Crystal, Symmetry, Functional, Remark, Formation energy per atom [eV atom⁻¹]
tetragonal CaOs2Al3, "P4/mmm, tetragonal", DFT (PBEsol), -, -0.27
trigonal Ti2S3Te, "P3m1, trigonal", hybrid DFT (HSE06), doubtful: it includes the strain energy of another functional's geometry, -1.30
GaNbO4, F-43m, SevenNet-0 (machine-learned potential), -, -2.26
rhombohedral HfSn2Se6, "R-3, rhombohedral", BEEF-vdW, -, -0.60
tetragonal Zr2Ge, "I4/mcm, tetragonal", optB86b-vdW, -, -0.77
tetragonal PdAl4Si, "P4/mmm, tetragonal", SCAN+rVV10, -, -0.36
rhombohedral InGa4N5, "R3m, rhombohedral", PET-OMat-S (machine-learned potential), -, -0.36
monoclinic Pb2Sn2HgTe5, "Cm, monoclinic", rev-vdW-DF2, -, -0.36
Zr2PdPtCu2In2, P-4m2, hybrid DFT (HSE06), -, -0.68
orthorhombic NiZnGa, "Amm2, orthorhombic", DFT (PBEsol), -, -0.28
Sr2SCl2, P-3m1, optB88-vdW, doubtful: it relaxed to a cell whose proportions differ from the given one's by over 8%, -2.64
monoclinic Cs2GeSeTe, "P2_1/m, monoclinic", optB88-vdW, doubtful: it includes the strain energy of another functional's geometry, -0.83